{"formula": "cubic ErCu4Au", "sg": "F-43m, No. 216", "xc": "r²SCAN", "calculated density [g/cc]": 11.86, "signed distance to the hull of all other phases (positive above) [meV per atom]": -31, "electronic density of states at the Fermi level N(EF) [per eV per atom]": 0.54}